Simulation summary

1. diamond cubic Si (Fd-3m), Au on Si's site next to interstitial F, charge -1, spin 1/2, about Cs symmetry, nucleus: Si with 4 Si at 2.34 to 2.36 Å, 7.75 Å from the atom with the most spin, mean of 2 alike: HSE06 (remark: sensitive to the k-mesh; the isotropic part lacks core polarization) smallest-magnitude principal value of the ²⁹Si hyperfine tensor -12.5 MHz, ²⁹Si hyperfine parameter A_2 (principal values ordered by magnitude) -13.1 MHz, ²⁹Si principal hyperfine coupling constant of largest magnitude -19.0 MHz
2. alpha-quartz SiO2 (P3221), B on Si's site next to C on O's site, charge -1, spin 1, about C1 symmetry, nucleus: Si with 3 O at 1.63 to 1.64 Å and 1 C at 1.78 Å, 1.78 Å from the atom with the most spin: HSE06 (remark: the isotropic part lacks core polarization) smallest-magnitude principal value of the ²⁹Si hyperfine tensor 23.6 MHz, ²⁹Si hyperfine parameter A_2 (principal values ordered by magnitude) 27.1 MHz, ²⁹Si principal hyperfine coupling constant of largest magnitude 33.6 MHz
3. 4H-SiC (P6₃mc), defect pair of a C monovacancy and Mg substituting for Si, 4H polytype, charge +1, spin 1/2, on the hexagonal site of Si and the quasi-cubic site of C, about C1 symmetry, nucleus: Si with 4 C at 1.85 to 1.89 Å, 1.85 Å from the atom with the most spin, mean of 2 alike: HSE06 (remark: the isotropic part lacks core polarization) smallest-magnitude principal value of the ²⁹Si hyperfine tensor 25.1 MHz, ²⁹Si hyperfine parameter A_2 (principal values ordered by magnitude) 27.6 MHz, ²⁹Si principal hyperfine coupling constant of largest magnitude 29.2 MHz
4. β-Si₃N₄, defect pair of P substituting for Si and O substituting for N, charge -1, spin 1/2, on the N site with 3 Si at a mean 1.73 Å, about C1 symmetry, nucleus: Si with 4 N at 1.72 to 1.74 Å, 2.58 Å from the atom with the most spin: HSE06 (remark: this charge is never the stable one; the isotropic part lacks core polarization) smallest-magnitude principal value of the ²⁹Si hyperfine tensor -7.46 MHz, ²⁹Si hyperfine parameter A_2 (principal values ordered by magnitude) -8.34 MHz, ²⁹Si principal hyperfine coupling constant of largest magnitude -14.3 MHz